Computed values

formula; symmetry; system; theory; remark; result
β-nickel diarsenide(100) surface; -; 9.5 Å thick layer; PBEsol; -; density of states N(E) averaged over approximately EF ± 0.2 eV 0.334 states/eV per atom
monoclinic Ag2 Al2 Cu1; C2/m; -; PBE+D3(BJ); -; density of states N(E) averaged over approximately EF ± 0.2 eV 0.269 states/eV per atom
monoclinic Au5 Li2(110) surface; C2/m; 8.0 Å thick layer; PBE+rVV10L; doubtful; density of states N(E) averaged over approximately EF ± 0.2 eV 0.274 states/eV per atom
monoclinic C1 I1 Y1; C2/m; sheet, 2 monolayers; LDA; -; density of states N(E) averaged over approximately EF ± 0.2 eV 0.298 states/eV per atom
tetragonal Cr3 Ge1 N1(100) surface; P-42₁m; 5.3 Å thick layer; LDA; doubtful: the average over energy may be far from the value at the Fermi level itself, and can even change the other way; density of states N(E) averaged over approximately EF ± 0.2 eV 1.100 states/eV per atom
tetragonal C2 Hf3 N1(001) surface; I4/mmm; 6.9 Å thick layer; AM05; -; density of states N(E) averaged over approximately EF ± 0.2 eV 0.206 states/eV per atom
trigonal Ag1 Cr1 Te2(11-20) surface; P-3m1; 8.3 Å thick layer; PBEsol; -; "density of states N(E) averaged over approximately EF ± 0.2 eV 0.331 states/eV per atom; spin polarization around the Fermi energy 98.23 %; largest local magnetic moment (spin contribution) 3.193 μB"
NbSe2; P63/mmc; sheet, 1 layer; PBEsol; -; density of states N(E) averaged over approximately EF ± 0.2 eV 0.871 states/eV per atom
hexagonal molybdenum phosphide (MoP); P6₃/mmc; (11-20)-oriented surface, 12.9 Å thick layer; PBE; -; density of states N(E) averaged over approximately EF ± 0.2 eV 0.590 states/eV per atom
CsCl-type AgY(110) surface; -; 10.1 Å thick layer; PBEsol; -; density of states N(E) averaged over approximately EF ± 0.2 eV 0.845 states/eV per atom
B2S2Te; P-3m1; sheet, 3 layers; PBE+D3(BJ); doubtful: differences from other cells or methods may come from unequal k-meshes, smearings or other settings; density of states N(E) averaged over approximately EF ± 0.2 eV 0.291 states/eV per atom
rhombohedral Co1 Ni1(11-20) surface; R-3m; 7.3 Å thick layer; r²SCAN+rVV10; -; "density of states N(E) averaged over approximately EF ± 0.2 eV 1.006 states/eV per atom; largest local magnetic moment (spin contribution) 2.050 μB"
NiAs-type vanadium phosphide(10-10) surface; -; 8.0 Å thick layer; PBE; -; density of states N(E) averaged over approximately EF ± 0.2 eV 0.884 states/eV per atom
MoRu2Al; Fm-3m; -; PBEsol; -; "density of states N(E) averaged over approximately EF ± 0.2 eV 0.908 states/eV per atom; Fermi velocity averaged over the Fermi surface 2.495 10⁵ m/s; G_VRH 95.86 GPa; E_Hill 256.5 GPa; elastic constant C11 355.2 GPa; elastic constant C12 217.7 GPa"
orthorhombic nickel monoboride (NiB); Cmcm; (001)-oriented surface, 7.5 Å thick layer; PBE; -; density of states N(E) averaged over approximately EF ± 0.2 eV 0.364 states/eV per atom
nickel (Ni); -; (111) film, t ≈ 12 Å, outermost Ni atoms replaced with Pd; PBEsol; -; "density of states N(E) averaged over approximately EF ± 0.2 eV 1.516 states/eV per atom; spin polarization around the Fermi energy -74.12 %; largest local magnetic moment (spin contribution) 0.786 μB"
rhombohedral Co1 Pt1 Si4; R-3m; -; LDA; -; density of states N(E) averaged over approximately EF ± 0.2 eV 0.197 states/eV per atom
L11 NiCu; -; -; PBE; -; "density of states N(E) averaged over approximately EF ± 0.2 eV 0.841 states/eV per atom; Fermi velocity averaged over the Fermi surface 3.513 10⁵ m/s"
hcp Y; P63/mmc; -; PBE; -; "density of states N(E) averaged over approximately EF ± 0.2 eV 1.943 states/eV per atom; Fermi velocity averaged over the Fermi surface 2.593 10⁵ m/s"
cubic In3 Lu1(111) surface; Pm-3m; 5.2 Å thick layer; PBEsol; doubtful; density of states N(E) averaged over approximately EF ± 0.2 eV 0.800 states/eV per atom
tetragonal Ga1 Zr2(101) surface; I4/mcm; 8.4 Å thick layer; r2SCAN; -; density of states N(E) averaged over approximately EF ± 0.2 eV 0.972 states/eV per atom
tetragonal Ge1 La1 Pt1; I4₁md; -; PBEsol; -; density of states N(E) averaged over approximately EF ± 0.2 eV 0.652 states/eV per atom
monoclinic Ge1 Si3 Ti2(100) surface; C2; 6.3 Å thick layer; PBE; -; density of states N(E) averaged over approximately EF ± 0.2 eV 0.642 states/eV per atom
orthorhombic Bi1 Sn1(001) surface; Cmce; 9.7 Å thick layer; PBEsol; -; density of states N(E) averaged over approximately EF ± 0.2 eV 0.554 states/eV per atom
face-centered cubic platinum(111) surface; -; 6.9 Å thick layer; PBE; -; density of states N(E) averaged over approximately EF ± 0.2 eV 2.250 states/eV per atom
TaWMo; Fmm2; (100) surface, 4.7 Å film; PBE; -; density of states N(E) averaged over approximately EF ± 0.2 eV 1.465 states/eV per atom
NiAs-type SnCu(10-10) surface; -; 14.3 Å thick layer; r2SCAN; doubtful; density of states N(E) averaged over approximately EF ± 0.2 eV 0.357 states/eV per atom
rhombohedral Ni1 Pd1(10-10) surface; R-3m; 5.4 Å thick layer; PW91; -; "density of states N(E) averaged over approximately EF ± 0.2 eV 1.611 states/eV per atom; spin polarization around the Fermi energy -76.78 %; largest local magnetic moment (spin contribution) 0.920 μB"
trigonal C1 N1 Nb1 V1(11-20) surface; P3m1; 8.7 Å thick layer; PBEsol; -; density of states N(E) averaged over approximately EF ± 0.2 eV 0.709 states/eV per atom
cubic Ni1 Si1 V1; F-43m; -; PBE; -; "density of states N(E) averaged over approximately EF ± 0.2 eV 1.325 states/eV per atom; Fermi velocity averaged over the Fermi surface 1.361 10⁵ m/s; spin polarization around the Fermi energy 83.10 %; largest local magnetic moment (spin contribution) 0.808 μB"
TiGePTe2; R3m; sheet, 3 layers; PBE+D3(BJ); -; density of states N(E) averaged over approximately EF ± 0.2 eV 0.445 states/eV per atom
B2 CoTi(110) surface; Pm-3m; 4.2 Å thick layer; PBE; doubtful; "density of states N(E) averaged over approximately EF ± 0.2 eV 1.000 states/eV per atom; largest local magnetic moment (spin contribution) 0.000 μB"